First-principles data

r2SCAN on HSE06 geometries predicts that an In–vacancy defect pair (In_Ga–v_Ga) in monoclinic Ga₂O₃ (charge -2, spin 1/2, on the Ga site with 4 O at a mean 1.84 Å and the Ga site with 6 O at a mean 2.00 Å, about Cs symmetry, nucleus: Ga with 4 O at 1.83 to 1.87 Å, 4.29 Å from the atom with the most spin) (remark: the isotropic part lacks core polarization; in a test radical the isotropic part was over 25% off the all-electron value) has a Fermi contact term for ⁶⁹Ga of -5.87 MHz and an axial hyperfine coupling constant b of ⁶⁹Ga (with A∥ = a + 2b) of 0.42 MHz.
r2SCAN on HSE06 geometries predicts that a Mn–P defect pair (Mn_Ga–P_N) in α-GaN (charge 0, spin 2, about C3v symmetry, nucleus: Ga with 4 N at 1.93 to 1.98 Å, 2.86 Å from the atom with the most spin, mean of 3 alike) (remark: the isotropic part lacks core polarization; in a test radical the isotropic part was over 25% off the all-electron value) has a Fermi contact term for ⁶⁹Ga of 7.43 MHz and an axial hyperfine coupling constant b of ⁶⁹Ga (with A∥ = a + 2b) of 0.63 MHz.
DD-PBE0 on HSE06 geometries predicts that a Te–H defect pair (Te_P–Hᵢ) in 3C-GaP (charge +1, spin 1/2, about Cs symmetry, nucleus: Ga with 4 P at 2.36 to 2.62 Å, with the most spin) (remark: this charge is never the stable one; the isotropic part lacks core polarization) has a Fermi contact term for ⁶⁹Ga of 1153 MHz and an axial hyperfine coupling constant b of ⁶⁹Ga (with A∥ = a + 2b) of 61.2 MHz.
HSE gives Os substituting for Ga in zinc-blende GaAs (F4̄3m, no. 216) (charge 0, spin 1/2, about C3v symmetry, nucleus: Ga with 4 As at 2.45 to 2.46 Å, 4.09 Å from the atom with the most spin, mean of 3 alike) (remark: sensitive to the k-mesh; the isotropic part lacks core polarization) a Fermi contact term for ⁶⁹Ga of 224 MHz and an axial hyperfine coupling constant b of ⁶⁹Ga (with A∥ = a + 2b) of 8.18 MHz.
PBEsol on HSE06 geometries predicts that Os substituting for Ga in InGaZnO₄ (P2/m, no. 10) (Ga and Zn ordered in rows, charge 0, spin 3/2, about Cs symmetry, nucleus: Ga with 5 O at 1.84 to 2.24 Å, 3.44 Å from the atom with the most spin, mean of 2 alike) (remark: the isotropic part lacks core polarization) has a Fermi contact term for ⁶⁹Ga of 65.9 MHz and an axial hyperfine coupling constant b of ⁶⁹Ga (with A∥ = a + 2b) of 2.44 MHz.
DD-PBE0 on HSE06 geometries predicts that a C–Ga defect pair (C_Al–Ga_Al) in alpha-Al₂O₃ (charge 0, spin 1/2, about C1 symmetry, nucleus: Ga with 6 O at 1.79 to 2.23 Å, part of the defect, 3.18 Å from the atom with the most spin) (remark: this charge is never the stable one; the isotropic part lacks core polarization) has a Fermi contact term for ⁶⁹Ga of 54.2 MHz and an axial hyperfine coupling constant b of ⁶⁹Ga (with A∥ = a + 2b) of 3.02 MHz.
HSE predicts that a Ga–vacancy defect pair (Ga_Mg–v_O) in MgO (Fm3̄m, no. 225) (charge 0, spin 1/2, about C4v symmetry, nucleus: Ga with 5 O at 2.23 to 2.34 Å, part of the defect and with the most spin) (remark: the isotropic part lacks core polarization) has a Fermi contact term for ⁶⁹Ga of 5500 MHz and an axial hyperfine coupling constant b of ⁶⁹Ga (with A∥ = a + 2b) of -6.59 MHz.
DD-PBE0 on HSE06 geometries predicts that a Ga–P defect pair (Ga_Si–P_Si) in alpha-quartz SiO₂ (charge +1, spin 1/2, about C1 symmetry, nucleus: Ga with 4 O at 1.75 to 1.92 Å, part of the defect, 1.92 Å from the atom with the most spin) (remark: HSE06, which gave the structure, may spread the hole too far; the isotropic part lacks core polarization) has a Fermi contact term for ⁶⁹Ga of -71.3 MHz and an axial hyperfine coupling constant b of ⁶⁹Ga (with A∥ = a + 2b) of 0.96 MHz.